DFT results

- orthorhombic FeSe2: HSE06 (remark: doubtful) computed energy gap 1.61 eV [experiment: band gap = 0.9 eV]